formula & case & method & remark & result \\
\hline
Ga,F-codoped polar orthorhombic ZrO₂ (Pca2₁) with Ga on 3.12% of cation sites and F on 1.56% of anion sites & stress-free, one quasi-random Zr31GaO63F cell, lowest unconstrained path found for polarization reversal in 32 formula units & LDA & not checked against measurements & polarisation switching barrier 30.7 meV per formula unit \\
amorphous indium gallium zinc oxide (In:Ga:Zn = 1:3:2 in atomic ratio) with interstitial hydrogen & 168-atom sample no. 4 & r²SCAN & a learned potential made the glass; not checked against measurements; the RPA puts such levels lower in energy & charge transition level ε(+1/-1) below the CBM using the lowest-energy site of each charge state (-1 state restricted to the hydride) -0.82 eV; CTL (+1/-1) depth from the CBM, most stable site at each charge -0.48 eV \\
amorphous In-Ga oxide (In:Ga = 2:1) & O atom (neighbours Ga at 1.81 Å (which has 3 O), Ga at 2.08 Å (5 O), In at 2.28 Å (6 O), In at 2.62 Å (6 O); 2.88 Å from the defect) at an O vacancy (charge +1; the missing O was bonded to 2 In and 1 Ga; nearest metals Ga at 1.8 Å, In at 2.2 Å, In at 2.6 Å, In at 3.2 Å and In at 3.4 Å) & HSE06 on r²SCAN geometries & not checked against measurements; a learned potential made the glass; it may ionize in a larger cell; this form is never the stable one in HSE06 & ¹⁷O isotropic hyperfine coupling constant -37.6 MHz; ¹⁷O hyperfine principal value (smallest in magnitude) -27.1 MHz; principal ¹⁷O HFCC (middle in magnitude) -27.8 MHz; ¹⁷O hyperfine tensor eigenvalue of greatest magnitude -58.0 MHz \\
c-BN & interstitial H atom (Hᵢ), charge +1, no free-carrier scattering & r²SCAN + T-matrix and Boltzmann transport & this method missed its lab check on dopants that give free carriers; the defect's scattering is probably a little low; rough, as an atom is too loosely held to be harmonic & κ_lat(300 K) at a defect concentration of 1×10¹⁷ cm⁻³ 813 W/m·K; 300 K lattice thermal conductivity at a defect density of 1E18 cm-3 802 W/m·K; lattice thermal conductivity at 300 K for a defect concentration of 1 × 10¹⁹ cm⁻³ 716 W/m·K; lattice heat conductivity for 1 × 10²⁰ defects per cubic centimetre at 300 K 452 W/m·K; 300 K lattice thermal conductivity at a defect density of 1E21 cm-3 182 W/m·K \\
amorphous In-Ga-Zn oxide (In:Ga:Zn = 1:1:2) & Zn atom (bonded to 5 O; 2.60 Å from the defect) at interstitial H (charge +1; as a hydroxyl; nearest metals Zn at 2.5 Å, Zn at 2.6 Å, Zn at 2.6 Å, Zn at 2.9 Å and Zn at 3.0 Å) & HSE06 on r²SCAN geometries & such values missed their lab check; a learned potential made the glass; includes a lasting rearrangement of the glass & ⁶⁷Zn quadrupolar coupling constant C_Q -28.0 MHz \\
gas-phase reaction InMe3 + NH3 → InMe2(NH2) + CH4 & - & PBE0-D3(BJ) & not checked against measurements & 298 K reaction enthalpy -42.9 kJ/mol; molar reaction entropy Δ_rS_m at 298 K and 1 bar -5 J/(mol K) \\
non-crystalline In₂O₃ & O atom (bonded to 3 In; 3.94 Å from the defect) at interstitial H (charge -1; as H on metal; nearest metals In at 1.8 Å, In at 1.9 Å, In at 2.8 Å, In at 2.9 Å and In at 3.5 Å) & r²SCAN & such values missed their lab check; a learned potential made the glass; usually not the lowest form at this charge & electric quadrupole coupling constant C_Q of the O-17 nucleus 4.44 MHz; EFG asymmetry parameter η 0.28 \\
the gas-phase protolysis WOF4 + HI → WOF3I + HF & - & ωB97X-D3(BJ) & - & W–F interatomic distance for the bond that reacts in the first reactant 1.85 Å; Mayer's bond order for the reacting tungsten-fluorine bond in the first-listed reactant 1.02; Hirshfeld atomic charge on tungsten in reactant 1 1.01 e; separation between the H and I atoms of the second reactant's reacting bond 1.61 Å; H-I Mayer BO (reacting bond, reactant 2) 0.99 \\